When TiMgO₃ (C2/c) is calculated with PW91 (remark: doubtful), the hole effective mass (harmonic mean over directions) is 3.316 m₀.

When Ca3BN2Br3 (R32) (+3% biaxial strain in the (0001) plane) is calculated with GGA-PBEsol, the hole effective mass (harmonic mean over directions) is 3.230 m₀, the elastic strain energy is 5.885 meV per atom and the ⟨σ∥⟩ (tension positive) is 1.316 GPa.

When Al₂LuLaO₆ (I4̄2m) is calculated with GGA-PBE, the hole effective mass (harmonic mean over directions) is 1.058 m₀.

We ran r2SCAN+SOC on Ti₂BiKO₆ (Fm3̄m) (at the lattice parameters of KBiHf₂O₆) (remark: doubtful) and found that its hole effective mass (harmonic mean over directions) is 1.616 m₀.

We ran PBE+SOC on tetragonal WO₃ (P4/nmm) (-1.5% biaxial (100) strain at constant perpendicular cell length) (remark: doubtful) and found that its hole effective mass (harmonic mean over directions) is 1.647 m₀.

When AlB₃N₂P₂ (P3m1) is calculated with GGA-PBE, the hole effective mass (harmonic mean over directions) is 0.388 m₀.

We ran GGA-PBE on SnMg₂GeO₆ (R3) (+2% biaxial (112̄0) strain at constant perpendicular cell length) (remark: doubtful) and found that its hole effective mass (harmonic mean over directions) is 2.017 m₀.

When calcite-type LuBO₃ is calculated with AM05, the hole effective mass (harmonic mean over directions) is 1.242 m₀.

When Mo₄Se₃Te₅ (Pm) (-3% biaxial (001) strain at constant perpendicular cell length) is calculated with PBE+D2 (remark: doubtful), the hole effective mass (harmonic mean over directions) is 0.711 m₀.

When InGa2AlO6 (R3) (-4.5% biaxial strain in the (0001) plane) is calculated with GGA-PBEsol, the hole effective mass (harmonic mean over directions) is 1.691 m₀, the elastic strain energy is 61.34 meV per atom and the ⟨σ∥⟩ (tension positive) is -22.22 GPa.

When MgPbO2 (P4/nmm) is calculated with GGA-PBEsol, the hole effective mass (harmonic mean over directions) is 1.035 m₀.

When BiNbLi₂O₆ (R3) (uniaxially strained by -1% along [0001]) is calculated with LAK, the hole effective mass (harmonic mean over directions) is 2.044 m₀.